Crystal & Space group & Case & Functional & Electron work function [eV] \\
\hline
AlMoNi$_{2}$(110) slab & P4/mmm & 7.6 Å thick & r2SCAN & 4.53 \\